First-principles data

We ran r²SCAN on Ba5PdAu2N (Cmc2_1) and found that its mean atomic volume is 34 A^3/atom.
We ran r²SCAN on BaSr8Ca3 (P-31m) and found that its mean atomic volume is 54 A^3/atom.